Calculated properties

| compound | space group | case | theory | remark | result |
|---|---|---|---|---|---|
| a-In–Ga–Zn–O with cation ratio In:Ga:Zn = 3:2:1 | - | O atom (bonded to 3 In and 1 Zn at 1.94 to 2.54 Å), quenched, defect-free, sample ID 4 | r²SCAN with semicore states | such values missed their lab check; a learned potential made the glass | electric quadrupole coupling constant C_Q of the O-17 nucleus 4.70 MHz |
| Ta2AlC | P6_3/mmc | magnesium diffusion via vacancies, replacing aluminum, with an aluminum-site vacancy as its partner | PBEsol on r²SCAN geometries | the same calculation in r2SCAN missed its lab check; diffusion in real samples may be far faster | activation energy of diffusion with equilibrium vacancies, referenced to bulk Al 3.88 eV |
| a-In–Ga–Zn–O with cation ratio In:Ga:Zn = 2:1:3 | - | In atom (with a share of the trapped electrons; neighbours O at 2.05, 2.15, 2.39 and 2.60 Å; nearest metal Zn at 2.55 Å; 3.89 Å from the defect) at an O vacancy holding one H (charge -1; as H on metal; the missing O was bonded to 3 In and 1 Zn; nearest metals In at 2.0 Å, Zn at 2.4 Å, In at 2.4 Å, In at 2.5 Å and Zn at 2.9 Å) | r2SCAN | a learned potential made the glass; metals trap two of the electrons, and in HSE06 such forms are almost never as stable as charge +1; includes a lasting rearrangement of the glass | number of s electrons gained within the atom's sphere on introducing the defect 0.26 |
| (101)-oriented alpha-cristobalite SiO2 with 4.9 Q3 Si-OH surface sites per nm² | - | loss peak (mostly the O-H stretch of weakly hydrogen-bonded OH bonded to Si; the higher in wavenumber of 2 such) in the infrared difference spectrum (after less before, reacting groups only, field normal to the surface, 20 cm-1 line width) of the step La-O-H* + HfCl4 → La-O-HfCl3* + HCl (earlier: LaCp3 binds at O-H and loses Cp as CpH, then H2O replaces the grafted group's Cp with OH, releasing CpH (twice)), slab model with a cell area of 1.6 nm² | r²SCAN+rVV10 | not checked against measurements; other bonds also changed, which the equation doesn't show; the product may have lower forms | magnitude of the negative IR difference peak per cell, as the intensity of one line of equal height 15 km/mol |